Computed values

NaPuSn<sub>2</sub>Cl<sub>8</sub> in P-1
functional: r²SCAN+rVV10
CBM effective mass: 16.00 m_e

RbCoScS<sub>3</sub> in P2<sub>1</sub>/m
functional: r²SCAN
CBM effective mass: 3.40 m_e

Rb<sub>2</sub>Li<sub>2</sub>ThSe<sub>4</sub> in C2/m
functional: r²SCAN+rVV10
CBM effective mass: 0.91 m_e

Li<sub>2</sub>Si<sub>3</sub>O<sub>7</sub> in Pbcm
functional: r²SCAN
CBM effective mass: 0.56 m_e

AgAu<sub>3</sub>S<sub>2</sub> in R-3m
functional: r²SCAN+rVV10
CBM effective mass: 0.41 m_e

Fe<sub>4</sub>Te<sub>3</sub>S in P4mm
functional: r²SCAN+rVV10
CBM effective mass: 3.20 m_e

Be2SeS in P-4m2
functional: r²SCAN
CBM effective mass: 0.35 m_e

RbGdSe2 in R-3m
functional: r²SCAN+rVV10
CBM effective mass: 0.64 m_e

(NH<sub>4</sub>)<sub>2</sub>Fe(SO<sub>4</sub>)<sub>2</sub>·6H<sub>2</sub>O in P2<sub>1</sub>/c
functional: r²SCAN+U+rVV10
CBM effective mass: 1.70 m_e

K<sub>2</sub>LiGaAs<sub>2</sub> in Cmce
functional: r²SCAN
CBM effective mass: 0.19 m_e

Bi<sub>2</sub>IrO<sub>6</sub> in Pc
functional: HSE06
CBM effective mass: 0.85 m_e

α-VTeO<sub>4</sub>
functional: r²SCAN+U+rVV10
CBM effective mass: 3.10 m_e

K<sub>4</sub>Tl<sub>3</sub>ScO<sub>8</sub> in R-3m
functional: r²SCAN
CBM effective mass: 0.35 m_e

SrCaPbCl<sub>6</sub> in P4<sub>2</sub>nm
functional: r²SCAN+rVV10
CBM effective mass: 4.50 m_e

hexagonal WO3 in P6/mmm
functional: r²SCAN
CBM effective mass: 0.34 m_e
experiment: WO3 (P21/c): electron mass = 0.9 m_e (298 K, approximate value)

SrLa<sub>2</sub>Se<sub>4</sub> in I-42d
functional: r²SCAN+rVV10
CBM effective mass: 0.77 m_e

CsAsSe<sub>2</sub> in Pbca
functional: r²SCAN+rVV10
CBM effective mass: 0.89 m_e

Al<sub>5</sub>As<sub>3</sub>Se<sub>3</sub> in Pmm2
functional: r²SCAN
CBM effective mass: 0.39 m_e

NbIrCuIn in F-43m
functional: r²SCAN
CBM effective mass: 1.20 m_e

C<sub>18</sub>H<sub>10</sub>Cl<sub>2</sub>N<sub>2</sub>O in P-1
functional: r²SCAN+rVV10
CBM effective mass: 7.50 m_e

Ba<sub>2</sub>PbB<sub>2</sub>S<sub>6</sub> in C2/m
functional: r²SCAN+rVV10
CBM effective mass: 0.48 m_e

BaCaAsCl in R3m
functional: r²SCAN+rVV10
CBM effective mass: 0.49 m_e

Bi2CuO3(SO4) in C2/c
functional: r²SCAN
CBM effective mass: 4.60 m_e

TlPuSe<sub>2</sub> in P6<sub>3</sub>/mmc
functional: r²SCAN+rVV10
CBM effective mass: 8.40 m_e

ScP<sub>3</sub>O<sub>9</sub> in Cc
functional: r²SCAN
CBM effective mass: 17.00 m_e

NaTlZnF6 in P-31c
functional: r²SCAN
CBM effective mass: 0.73 m_e

SrMg<sub>2</sub>Hf<sub>2</sub>O<sub>7</sub> in I4/mmm
functional: r²SCAN
CBM effective mass: 0.58 m_e

K4PH in C2/c
functional: r²SCAN+rVV10
CBM effective mass: 0.78 m_e

K<sub>3</sub>HBrCl in P2<sub>1</sub>/m
functional: r²SCAN+rVV10
CBM effective mass: 0.93 m_e

Ba5I2O12 in Pnma
functional: r²SCAN
CBM effective mass: 0.81 m_e

EuSiN2 in I-42d
functional: r²SCAN
CBM effective mass: 1.20 m_e

low-temperature tetragonal (LTT) Nd<sub>2</sub>NiO<sub>4</sub>
functional: r²SCAN+U
CBM effective mass: 0.66 m_e